When C16H17N5O2 (Cc) is calculated with r2SCAN+rVV10, the effective mass of holes in the a direction is 10 mₑ and the mh* along b is 16 mₑ.
We ran DFT (r2SCAN) on CdClIO2Pb2 (Cm) and found that its r2SCAN-calculated gap in the absence of spin-orbit effects is 2.47 eV.
When CoNi6Sb (P4/mmm) is calculated with hybrid DFT (HSE06), the computed energy gap is 0.0 eV.
When AlIn2LaS6 (C2/c) is calculated with r2SCAN+rVV10, the m*_DOS (electrons) is 1.3 mₑ, the effective density of states in the conduction band at 300 K is 3.7e+19 cm^-3, the energy distance from the lowest conduction band to the next is 0.08 eV, the hole effective mass is 1.5 mₑ, the mh* (DOS) is 2.1 mₑ and the NV (300 K) is 7.6e+19 cm^-3.
We ran DFT (r2SCAN) on Pt4Sr3Zn7 (C2/m) and found that its mean Bader atomic volume of strontium is 17.5 Å^3, its mean Bader atomic volume of platinum is 26.8 Å^3 and its mean Bader atomic volume of zinc is 16.3 Å^3.
When Bi2I2SSe (Pm) is calculated with r2SCAN+rVV10, the mean Bader atomic volume of bismuth is 24.4 Å^3, the mean Bader atomic volume of selenium is 37.0 Å^3, the mean Bader atomic volume of sulfur is 33.8 Å^3 and the mean Bader atomic volume of iodine is 45.9 Å^3.
We ran DFT (r2SCAN) on O10Sr4Ta3 (I4/mmm) and found that its ε2 at 3 eV excluding the intraband (Drude) term is 0.36 and its ε2 at 5 eV excluding the intraband (Drude) term is 0.46.
When SrIrCuGe2 (I-4m2) is calculated with DFT (r2SCAN), the intensity reflection coefficient at 450 nm is 43 %, the intensity reflection coefficient at 550 nm is 31 %, the intensity reflection coefficient at 633 nm is 41 % and the intensity reflection coefficient at 650 nm is 48 %.
When InRh3Sc2 (P4/mmm) is calculated with DFT (r2SCAN), the volume-normalised absorption cross-section of a small spherical particle in water over 400–700 nm is 18 μm²/μm³ and the volume-normalised absorption cross-section of a small spherical particle in water over 700–1350 nm is 6.5 μm²/μm³.
When Au2GaZn8 (C2/m) is calculated with DFT (r2SCAN), the real part of the dielectric constant at a wavelength of 633 nm is -29 and the ε2 at 633 nm is 21.
We ran DFT (r2SCAN) on Ca3Ni7In2 (R-3m) and found that its ρλ figure of merit along the worst transport axis is 20.2 ×10⁻¹⁶ Ω m².
We ran DFT (r2SCAN) on AuCuS3Se (P21/m) and found that its shear modulus is 25.6 GPa, its tensile modulus is 64.2 GPa, its Poisson's ratio σ is 0.25, its crystal density is 5.87 g/cm^3, its bulk modulus B is 36.0 GPa and its universal anisotropy factor AU is 2.3.
We ran DFT (r2SCAN) on CaPd2Sn (Pmmn) and found that its ρλ figure of merit along the worst transport axis is 28.1 ×10⁻¹⁶ Ω m².
We ran r2SCAN+rVV10 on Tl6PbBr8 (R-3) and found that its energy separation between the two highest valence bands is 0.10 eV.
We ran DFT (r2SCAN) on BF5Pd (P4/n) and found that its Pugh ratio (K/G) is 1.80, its longitudinal wave velocity is 4.10 km/s, its shear sound velocity is 2.32 km/s, its mean sound velocity vm is 2.58 km/s, its Debye temperature (ΘD) is 331 K and its minimum lattice thermal conductivity is 0.90 W/(m K).
When CaMgPt (P-62m) is calculated with DFT (r2SCAN), the colour parameter L* is 85, the redness (a*) is -6, the CIELAB b* is 14 and the C* is 15.